First-principles data

At the r2SCAN meta-GGA level, Bi replacing Pd in pyrite-type PdSe2 (1 in 8) shows a substitutional energy of 0.92 eV.
At the r2SCAN meta-GGA level, Cu substituting for Cr in WCr4Ga (space group F-43m) (1 in 16) shows a substitutional energy of 0.99 eV.
According to GGA-PBEsol, Bi replacing Si in Li4Pt3Si (space group R32) (1 in 4) (remark: doubtful: two programs disagree under PBEsol) has a substitutional energy of 2.69 eV.
According to PET-OMat-S (machine-learned potential), Si replacing Ga in InGaAl2P4 (space group Pmm2) (1 in 4) has a substitutional energy of 0.71 eV.
According to r2SCAN meta-GGA, Al replacing Mn in Mg2MnO3 (space group Immm) (1 in 6) has a substitutional energy of 0.27 eV.
At the HSE06 hybrid DFT level, Si replacing Sn in BeAg2SnS4 (space group I-42m) (1 in 4) (remark: doubtful: it includes the strain energy of another functional's geometry) shows a substitutional energy of -0.56 eV.
At the r2SCAN meta-GGA level, Si replacing Al (next to 5 Al, 2 Rh and 2 Ti) in Ti2RhCuAl8 (space group P4/mmm) (1 in 16) shows a substitutional energy of -0.32 eV.
According to PET-OMat-S (machine-learned potential), S replacing Se (site 3 of 6) in Hf2Se3 (space group Cc) (1 in 24) has a substitutional energy of -0.61 eV.
At the MACE-MPA-0 (machine-learned potential) level, Te substituting for As (site 4 of 5) in Ga7AlP3As5 (space group Cm) (1 in 10) shows a substitutional energy of 0.28 eV.
According to GGA-PBEsol, Li replacing Ag (site 1 of 2) in Ag2GaSnSe4 (space group I-4) (1 in 10) has a substitutional energy of -1.79 eV.
According to r²SCAN+D3(BJ)-ATM, I replacing Se in 2H-NbSe2 (1 in 16) has a substitutional energy of -0.23 eV.
According to GGA-PBEsol, Cl substituting for I in KHBrI (space group Pm) (1 in 8) has a substitutional energy of -0.73 eV.
At the SCAN+rVV10 level, Si substituting for P (site 3 of 3) in B5P3AsSb (space group R3m) (1 in 12) (remark: doubtful: it includes the strain energy of another functional's geometry) shows a substitutional energy of 1.16 eV.
At the r2SCAN meta-GGA level, Ru replacing Ir in Ir4InSe8 (space group I-4m2) (1 in 8) shows a substitutional energy of 0.22 eV.
At the r²SCAN+D3(BJ)-ATM level, As replacing S (site 5 of 5) in Hf2Zr2S5Se3 (space group P3m1) (1 in 15) shows a substitutional energy of 3.06 eV.
At the HSE06 hybrid DFT level, In replacing Ge (site 1 of 3) in La2Cu3MnGe4 (space group C222) (1 in 12) (remark: doubtful: it includes the strain energy of another functional's geometry) shows a substitutional energy of 0.34 eV.